Compound	Symmetry	Method	Result
intermetallic Zr2TcIn	P4/mmm	r2SCAN	electrical resistivity due to phonon scattering at 300 K in the direction of highest conductivity, calculated with r²SCAN 31.37 uOhm cm
Li2GaAlO4	P2/m	HSE06	magnetic moment per atom 0.0 Bohr magnetons per atom